{"compound": "BaSr2Sn6", "space_group": "P6/mmm", "method": "r2SCAN", "mean atoms-in-molecules (AIM) charge on Ba [e]": 1.24, "mean atoms-in-molecules (AIM) charge on Sr [e]": 1.40, "mean atoms-in-molecules (AIM) charge on Sn [e]": -0.67}
{"compound": "CdMnSnCl6", "space_group": "P-31c", "method": "r2SCAN+U+rVV10", "mean atoms-in-molecules (AIM) charge on Cd [e]": 1.23, "mean atoms-in-molecules (AIM) charge on Mn [e]": 1.46, "mean atoms-in-molecules (AIM) charge on Sn [e]": 1.39, "mean atoms-in-molecules (AIM) charge on Cl [e]": -0.68}
{"compound": "La6P3SeS2", "space_group": "C2/m", "method": "r2SCAN+rVV10", "mean atoms-in-molecules (AIM) charge on La [e]": 1.65, "mean atoms-in-molecules (AIM) charge on P [e]": -1.83, "mean atoms-in-molecules (AIM) charge on Se [e]": -1.42, "mean atoms-in-molecules (AIM) charge on S [e]": -1.48}
{"compound": "ScNbC", "space_group": "Pmmn", "method": "r2SCAN", "mean atoms-in-molecules (AIM) charge on Sc [e]": 1.35, "mean atoms-in-molecules (AIM) charge on Nb [e]": 0.78, "mean atoms-in-molecules (AIM) charge on C [e]": -2.13}
{"compound": "La2Mg6Ag3", "space_group": "P-62m", "method": "r2SCAN", "mean atoms-in-molecules (AIM) charge on La [e]": 1.41, "mean atoms-in-molecules (AIM) charge on Ag [e]": -2.56}
{"compound": "LiThNS", "space_group": "P4/nmm", "method": "r2SCAN", "mean atoms-in-molecules (AIM) charge on Li [e]": 0.87, "mean atoms-in-molecules (AIM) charge on Th [e]": 2.43, "mean atoms-in-molecules (AIM) charge on N [e]": -1.71, "mean atoms-in-molecules (AIM) charge on S [e]": -1.59}
{"compound": "Mg5Ag2Ga5", "space_group": "C2/m", "method": "r2SCAN", "mean atoms-in-molecules (AIM) charge on Mg [e]": 1.53, "mean atoms-in-molecules (AIM) charge on Ag [e]": -1.21, "mean atoms-in-molecules (AIM) charge on Ga [e]": -1.05}
{"compound": "HfRhIrGa", "space_group": "I-4m2", "method": "r2SCAN", "mean atoms-in-molecules (AIM) charge on Hf [e]": 1.79, "mean atoms-in-molecules (AIM) charge on Rh [e]": -0.82, "mean atoms-in-molecules (AIM) charge on Ir [e]": -1.40, "mean atoms-in-molecules (AIM) charge on Ga [e]": 0.43}
{"compound": "Ti4Mo2C3S3", "space_group": "C2/c", "method": "r2SCAN", "mean atoms-in-molecules (AIM) charge on Ti [e]": 1.65, "mean atoms-in-molecules (AIM) charge on Mo [e]": 1.21, "mean atoms-in-molecules (AIM) charge on C [e]": -1.80, "mean atoms-in-molecules (AIM) charge on S [e]": -1.20}
{"compound": "Ba5Rh3N3", "space_group": "P-62m", "method": "r2SCAN", "mean atoms-in-molecules (AIM) charge on Ba [e]": 1.12, "mean atoms-in-molecules (AIM) charge on Rh [e]": -0.56, "mean atoms-in-molecules (AIM) charge on N [e]": -1.31}
{"compound": "La6RuI10", "space_group": "P-1", "method": "r2SCAN+rVV10", "mean atoms-in-molecules (AIM) charge on La [e]": 1.55, "mean atoms-in-molecules (AIM) charge on Ru [e]": -2.41, "mean atoms-in-molecules (AIM) charge on I [e]": -0.69}
{"compound": "B2 TiPt", "space_group": "Pm-3m", "method": "r2SCAN", "mean atoms-in-molecules (AIM) charge on Ti [e]": 1.57, "mean atoms-in-molecules (AIM) charge on Pt [e]": -1.57}
{"compound": "Sm4Co3Ga16", "space_group": "P4/mmm", "method": "r2SCAN", "mean atoms-in-molecules (AIM) charge on Sm [e]": 1.34, "mean atoms-in-molecules (AIM) charge on Co [e]": -0.52, "mean atoms-in-molecules (AIM) charge on Ga [e]": -0.24}
{"compound": "Cs8I3Br5", "space_group": "R-3m", "method": "r2SCAN+rVV10", "mean atoms-in-molecules (AIM) charge on Cs [e]": 0.83, "mean atoms-in-molecules (AIM) charge on I [e]": -0.81, "mean atoms-in-molecules (AIM) charge on Br [e]": -0.84}
{"compound": "M-YTaO4", "space_group": "C2/c", "method": "r2SCAN", "mean atoms-in-molecules (AIM) charge on Y [e]": 2.31, "mean atoms-in-molecules (AIM) charge on Ta [e]": 2.95, "mean atoms-in-molecules (AIM) charge on O [e]": -1.32}
{"compound": "NbCo2Zn", "space_group": "P4/mmm", "method": "r2SCAN", "mean atoms-in-molecules (AIM) charge on Nb [e]": 1.00, "mean atoms-in-molecules (AIM) charge on Co [e]": -0.52, "mean atoms-in-molecules (AIM) charge on Zn [e]": 0.05}
{"compound": "TlRuO3", "space_group": "R-3", "method": "r2SCAN+rVV10", "mean atoms-in-molecules (AIM) charge on Tl [e]": 0.81, "mean atoms-in-molecules (AIM) charge on Ru [e]": 2.08, "mean atoms-in-molecules (AIM) charge on O [e]": -0.97}
{"compound": "Cs2H2Cl3F", "space_group": "Fmm2", "method": "r2SCAN+rVV10", "mean atoms-in-molecules (AIM) charge on Cs [e]": 0.88, "mean atoms-in-molecules (AIM) charge on H [e]": 0.56, "mean atoms-in-molecules (AIM) charge on Cl [e]": -0.69, "mean atoms-in-molecules (AIM) charge on F [e]": -0.80}
{"compound": "Na2MgMn2O6", "space_group": "C2/m", "method": "r2SCAN+U", "mean atoms-in-molecules (AIM) charge on Na [e]": 0.88, "mean atoms-in-molecules (AIM) charge on Mg [e]": 1.74, "mean atoms-in-molecules (AIM) charge on Mn [e]": 1.98, "mean atoms-in-molecules (AIM) charge on O [e]": -1.24}
{"compound": "CaAl2", "space_group": "Imma", "method": "r2SCAN", "mean atoms-in-molecules (AIM) charge on Ca [e]": 1.31, "mean atoms-in-molecules (AIM) charge on Al [e]": -0.66}
{"compound": "Sr2Al2Si", "space_group": "C2/m", "method": "r2SCAN", "mean atoms-in-molecules (AIM) charge on Sr [e]": 1.30, "mean atoms-in-molecules (AIM) charge on Si [e]": -2.43}
{"compound": "MnTi5(PO4)6", "space_group": "P1", "method": "r2SCAN+U", "mean atoms-in-molecules (AIM) charge on Mn [e]": 1.62, "mean atoms-in-molecules (AIM) charge on Ti [e]": 2.21, "mean atoms-in-molecules (AIM) charge on P [e]": 3.90, "mean atoms-in-molecules (AIM) charge on O [e]": -1.50}
{"compound": "Ti8AgZn3", "space_group": "P4/mmm", "method": "r2SCAN", "mean atoms-in-molecules (AIM) charge on Ag [e]": -1.06, "mean atoms-in-molecules (AIM) charge on Zn [e]": -1.13}
{"compound": "CoSbP", "space_group": "Pbca", "method": "r2SCAN", "mean atoms-in-molecules (AIM) charge on Co [e]": -0.01, "mean atoms-in-molecules (AIM) charge on Sb [e]": 0.38, "mean atoms-in-molecules (AIM) charge on P [e]": -0.38}
{"compound": "BaSrGe3", "space_group": "Cmcm", "method": "r2SCAN", "mean atoms-in-molecules (AIM) charge on Ba [e]": 1.24, "mean atoms-in-molecules (AIM) charge on Sr [e]": 1.32, "mean atoms-in-molecules (AIM) charge on Ge [e]": -0.85}
{"compound": "dihafnium silicide (Hf2Si)", "space_group": "Pnma", "method": "r2SCAN", "mean atoms-in-molecules (AIM) charge on Hf [e]": 0.90, "mean atoms-in-molecules (AIM) charge on Si [e]": -1.79}
{"compound": "hexagonal Gd2O3", "space_group": "P-3m1", "method": "r2SCAN", "mean atoms-in-molecules (AIM) charge on Gd [e]": 2.11, "mean atoms-in-molecules (AIM) charge on O [e]": -1.41}
{"compound": "Co2RhAl8", "space_group": "Immm", "method": "r2SCAN", "mean atoms-in-molecules (AIM) charge on Co [e]": -3.77, "mean atoms-in-molecules (AIM) charge on Rh [e]": -3.65, "mean atoms-in-molecules (AIM) charge on Al [e]": 1.40}
{"compound": "Rb2InNpCl6", "space_group": "P2_1/c", "method": "r2SCAN+U", "mean atoms-in-molecules (AIM) charge on Rb [e]": 0.88, "mean atoms-in-molecules (AIM) charge on In [e]": 0.81, "mean atoms-in-molecules (AIM) charge on Np [e]": 2.10, "mean atoms-in-molecules (AIM) charge on Cl [e]": -0.78}
{"compound": "RhPt5B3", "space_group": "C2/m", "method": "r2SCAN", "mean atoms-in-molecules (AIM) charge on Rh [e]": 0.01, "mean atoms-in-molecules (AIM) charge on Pt [e]": -0.23, "mean atoms-in-molecules (AIM) charge on B [e]": 0.37}
{"compound": "La2Ag3InGa4", "space_group": "P-4m2", "method": "r2SCAN", "mean atoms-in-molecules (AIM) charge on La [e]": 1.54, "mean atoms-in-molecules (AIM) charge on Ag [e]": -0.73, "mean atoms-in-molecules (AIM) charge on In [e]": -0.08, "mean atoms-in-molecules (AIM) charge on Ga [e]": -0.20}
{"compound": "HfZrAu2Ga2", "space_group": "P-6m2", "method": "r2SCAN", "mean atoms-in-molecules (AIM) charge on Hf [e]": 1.60, "mean atoms-in-molecules (AIM) charge on Zr [e]": 1.72, "mean atoms-in-molecules (AIM) charge on Au [e]": -1.48, "mean atoms-in-molecules (AIM) charge on Ga [e]": -0.18}